r²SCAN+rVV10 predicts that C$_{10}$H$_{8}$Br$_{2}$F$_{2}$N$_{2}$Pd (space group P-1, No. 2) (at p = 0.5 GPa) has a V/N of 12 Å^3/atom.
PET-MAD-S 1.6 (machine-learned potential) gives LuNb$_{2}$Al$_{4}$ (space group I4/mmm, No. 139) (+2% (001) biaxial strain) a V/N of 19 Å^3/atom.